crystal	space group	case	functional	remark	result
In7GaAl2P8Sb2	Pm	-	MACE-MPA-0+D3(BJ) (machine-learned potential)	-	longitudinal wave velocity of the polycrystalline aggregate 4.683 km s⁻¹; polycrystalline shear wave velocity 2.308 km s⁻¹; θ_D from the mean sound velocity 262.1 K
GaCuOS	P21/c	(001) face, 5.9 Å film	r2SCAN	-	CBM depth below vacuum 3.54 eV
MoW3Se7Te	Pm	Sb atom occupying a Se lattice site (Sb_{Se}) (site 5 of 7), 1 in 28	HSE06+D3(BJ)	doubtful: the cell isn't fully relaxed	substitution energy 2.33 eV
Lu2O2S (lutetium oxysulfide)	P-3m1	neutral O self-interstitial (O_{i}), 30-atom cell, from the pure elements	PBEsol	-	E_f -0.24 eV
Hf-Rh-Cu-Al compound HfRhCuAl	F-43m	Sc atom occupying a Hf lattice site (Sc_{Hf}), 1 in 8	r2SCAN	-	lattice parameter a 6.225 Å; average of the 8 shortest interatomic distances from the doping site 2.712 Å; change in cell volume per atom -0.066 %
Mo-Pd compound MoPd3	R-3m	(10-10) face, 7.9 Å film	r2SCAN+rVV10+SOC	-	DOS within ~0.2 eV of E_F 0.992 states/eV per atom
Ti-Fe-Pd compound Ti3Fe2Pd	-	slab cut parallel to the (110) plane, about 8 Å thick (on the ordered crystal's own axes)	PBEsol	-	DOS within ~0.2 eV of E_F 0.816 states/eV per atom
Fe2YBSi	I4mm	(100) face, 3.7 Å film	PBEsol	-	surface energy γ 2.32 J/m²
Sr2IrGe	R3m	-	PBEsol	-	incompressibility 29 GPa
MgSc5Pt4	P4/mmm	(110) surface, 9.4 Å film	PBEsol	doubtful	DOS within ~0.2 eV of E_F 0.784 states/eV per atom
Cs2ReFBr5	I4mm	(100) surface, 7.5 Å film	r2SCAN+D3(BJ)	not the ground state	VBM depth below vacuum 5.89 eV
CsTiSeS2	P-1	(100) surface, 16.1 Å film	HSE06	-	VBM depth below vacuum 5.52 eV